Simulation summary

Within PBEsol on HSE06 geometries, Cr on Ga's site in InGaZnO4 (P2/m) (Ga and Zn ordered in rows, charge +2, spin 1/2, about Cs symmetry) is found to have a total spin population on the Cr atoms of 0.91 electrons, a total spin population on the Ga atoms of 0.00 electrons, a total spin population on the In atoms of 0.01 electrons, a total spin population on the O atoms of 0.07 electrons and a total spin population on the Zn atoms of 0.01 electrons.